| compound | symmetry | functional | result |
|---|---|---|---|
| AcOCl | P4/nmm | DFT-r2SCAN | mean high-frequency relative permittivity 3.770; long-wavelength refractive index n_∞ averaged over polarisation directions 1.942; Δn (n_e − n_o) -0.036 |
| Zr5NbB4C | C2/m | DFT-HSE06 | density of states N(E) averaged over approximately E_F ± 0.4 eV 0.289 states/eV per atom; mixing energy relative to Zr5NbC5 and Zr5NbB5 in the C2/m structure 0.184 meV per atom |